Simulation summary

MgYAgAu (space group I4/mmm) by OFR2 => density of states within about 0.4 eV of the Fermi level 0.532 states/eV per atom, energy of mixing from MgYAu2 and MgYAg2 in the P4/mmm structure -9.483 meV/atom
Cu4NiPd (space group P4/mmm) by SevenNet-l3i5 (machine-learned potential) => volume 12.3 Å³/atom